First-principles data

DFT-PBEsol run on Al3NPSb [P3m1, No. 156] finished: density of states within about 0.2 eV of the Fermi level = 0.274 states/eV per atom
PBE+D3(BJ) run on niobium tungsten molybdenum sulfide (NbW2MoS8) [Imm2, No. 44], -3% axial strain in the [001] direction (remark: doubtful: the average over energy may be far from the value at the Fermi level itself, and can even change the other way) finished: density of states within about 0.4 eV of the Fermi level = 0.249 states/eV per atom
DFT-PBEsol run on Co-Ni-Cu compound CoNi2Cu2 [R-3m, No. 166] finished: volume = 10.7 Å³/atom
DFT-PBE run on Mg3ZnO4 [Pm-3m], +0.75% shear strain between [001] and [110] finished: computed smallest direct gap = 3.018 eV
DFT-PBE run on lead hafnium tin oxide (Pb2HfSnO6) [P4/mmm, No. 123] finished: density = 9.456 g/cm³, mean distance to the nearest neighbour = 2.233 Å, lattice constant a = 4.152 Å, lattice constant c = 8.228 Å, mean distance from the Hf site to its 6 nearest neighbours = 2.073 Å
GFN1-xTB (tight binding) run on Ge3Si5 [P3m1], -1.5% biaxial strain in the (0001) plane finished: energy relative to the unstrained cell = 5.676 meV/atom, mean in-plane stress, positive in tension = -2.701 GPa
DFT (LDA) run on manganese telluride (MnTe) [P6_3/mmc, No. 194], under +3.38% shear between [0001] and [11-20] (remark: doubtful) finished: density of states within about 0.2 eV of the Fermi level = 0.526 states/eV per atom
MACE-MPA-0 (machine-learned potential) run on Pt-In-Al compound Pt3In5Al [P3m1, No. 156] finished: bulk modulus = 85 GPa